Formula, Symmetry, Case, Theory, Remark, Result
Ca2AlF8, C2/m, -, GGA-PBEsol, -, electronic density of states near the Fermi level (within about 0.4 eV) 1.067 states/eV per atom; isotropic shear modulus μ (Hill approximation) 26.93 GPa; Young's modulus (Voigt–Reuss–Hill average) 71.88 GPa; Poisson's ratio νH in the Hill approximation 0.335; aggregate compressional wave velocity VP 5.909 km/s; transverse acoustic velocity vT in polycrystalline form 2.945 km/s
Ag2HPS4, P1, -, r2SCAN meta-GGA, -, volume per atom 19.8 Å3/atom
Ba2PdCuP2, P-6m2, "neutral oxygen in an interstitial position, 24-atom cell, from the pure elements", r2SCAN meta-GGA, -, E_form -3.11 eV
Rh2Co3, I4/mmm, "(101) surface, 7.7 Å film", r2SCAN meta-GGA, doubtful: it includes the strain energy of another functional's geometry, surface energy γ 2.37 J/m^2